{"formula": "shorted MIM capacitor with a wurtzite Al0.67Sc0.33N(0001) dielectric and Mo(110) electrodes", "case": "8 cation planes thick, ordered alloy with zigzag chains of the rarer cation, bcc Mo strained to fit the film, single domain, with Ti in place of the metal of the electrode's first plane at its top interface, polarized away from the top interface, at the interface that the polarization points away from", "xc": "r2SCAN+rVV10", "remark": "not checked against measurements", "N(film)–Ti(electrode) contacts per unit interface area [per nm²]": 22.9, "shortest N(film)–Ti(electrode) distance [Å]": 2.00, "average length of interfacial contacts between N atoms of the film and Ti atoms of the electrode [Å]": 2.29, "Al(film)–Ti(electrode) contacts per unit interface area [per nm²]": 19.3, "shortest Al(film)–Ti(electrode) distance [Å]": 2.67, "average length of interfacial contacts between Al atoms of the film and Ti atoms of the electrode [Å]": 2.97}